Compound	Space group	Functional	Remark	Largest atomic moment [μB]	Magnetisation [T]	Lead of parallel spins over the best other order [meV per magnetic atom]
CsCrV2O7	#13	r²SCAN+rVV10	the magnetic order is undecided	2.31	0.24	0.0